Calculated properties

[r2SCAN with HSE06 band edges] Ba2TiSnO6 (space group Fm-3m, No. 225), point defect V_Ba: unpaired electron count at charge +2 = 0.00, unpaired electron count at charge -1 = 1, unpaired electron count at charge -2 = 0.00